Computed values

(1 0 1)-oriented AlTa2 surface (I4/mcm, tetragonal), 13.9-Å-thick slab by r2SCAN+SOC -> WF 4.2 eV
Al9BaMn2 (P6/mmm, hexagonal) by optB88-vdW (remark: doubtful: it includes the strain energy of another functional's geometry) -> formation energy -0.3 eV/atom
HfP2Sb2Zr3 (P3m1, trigonal) by DFT (r2SCAN) -> cell parameter a 3.833 Å, c lattice constant 13.27 Å
(10-11)-oriented F6Mn2Sr surface (P-31m, trigonal), 10.5-Å-thick slab by optB88-vdW -> ionization potential 4.6 eV
AsIn4P3 (P3m1, trigonal) by hybrid DFT (HSE06) -> V/N 26 Å^3/atom
(1 0 0)-oriented CsHO surface (Pnma, orthorhombic), 11.0-Å-thick slab by hybrid DFT (HSE06) -> calculated band gap E_g 3.9 eV
Nb4Mn5Al (P4/mmm), (110) surface, 6.4 Å film by DFT (PBEsol) -> magnetic moment 0.6 Bohr magnetons per atom
La3NbO7 (C222_1, orthorhombic), tungsten incorporated on the niobium sublattice (W_Nb), 1 in every 4 substituted by DFT (r2SCAN) -> cell parameter a 7.742 Å, unit-cell edge length b 11.04 Å, c lattice constant 7.827 Å, average distance from the dopant site to its 6 nearest neighbors 1.986 Å, relative change in volume per atom -0.474 %
Nb3Ru (P4/mmm), neutral Ru-on-Nb antisite (next to 4 Nb and 4 Ru), 32-atom cell by HISS -> electronic density of states near the Fermi level (within about 0.4 eV) 0.476 states/eV per atom
In2PSb (Pm, monoclinic), neutral interstitial antimony (Sb_i), supercell size: 24 atoms, reference: pure elements by WC (remark: doubtful: it includes the strain energy of another functional's geometry) -> formation energy E_f 2.2 eV
FrNa2P (Pmmn, orthorhombic) by hybrid DFT (HSE06) -> calculated band gap E_g 0.6 eV
(1 0 0)-oriented Ga3In2P5 surface (I-4m2, tetragonal), 5.9-Å-thick slab by hybrid DFT (HSE06) -> surface energy σ 0.8 J m-2
(1 0 0)-oriented CoNi4Pt4 surface (I4/mmm, tetragonal), 7.9-Å-thick slab by hybrid DFT (HSE06) -> WF 4.4 eV
MgCd4S5 (R3m), (11-20) surface, 8.2 Å film by DFT (LDA) -> electron affinity 4.2 eV
Ga2PSb (P1), neutral Ga vacancy (site 3 of 4), 32-atom cell, from the pure elements by PET-OMat-S (machine-learned potential) -> formation energy E_f 2.0 eV
(1 0 0)-oriented Rh5Ti surface (Cmmm, orthorhombic), 3.8-Å-thick slab by hybrid DFT (HSE06) (remark: doubtful: it includes the strain energy of another functional's geometry) -> surface energy σ 2.7 J m-2
IrRuSnTi (Imm2, orthorhombic) by DFT (r2SCAN) -> V/N 16 Å^3/atom
Ni4PdTi (F-43m, cubic) by vdW-DF3-opt1 -> electronic density of states near the Fermi level (within about 0.4 eV) 1.099 states/eV per atom
InRuScZr (P4mm, tetragonal) by PET-MAD-S 1.6 (machine-learned potential) -> bulk modulus B_0 80 GPa
(0 1 0)-oriented GaPt2Zr2 surface (C2/c, monoclinic), 5.6-Å-thick slab by HSE12 -> calculated band gap E_g 0.0 eV
Pb2STe (R3m, rhombohedral) by MACE-MPA-0 (machine-learned potential) -> formation energy -0.4 eV/atom
HfSe2Te4Zr2 (Cm, monoclinic), 2D form, 2-layer-thick film by DFT (r2SCAN) -> calculated band gap E_g 0.0 eV
HfTa2NbN4 (P3m1), (11-20) surface, 6.0 Å film by DFT (PBEsol) -> surface energy σ 2.8 J m-2
Hf3ZrSe8 (P1) by rev-vdW-DF2 -> m_e* 0.64 m₀